Calculated properties

A Li-on-Si substitution in α-dicobalt silicide (1 in every 8 substituted) was studied in PBEsol+DMFT, where its largest persistent d-electron local moment in the paramagnet equals 0.498 μ_B and its max. d-shell μ<sub>inst</sub> equals 1.476 μ_B.